When Nb₂Zr₂Si₃ in C2/m, #12 is calculated with DFT-r2SCAN, the mean Si-site bond distance (CN = 6) is 2.568 Å.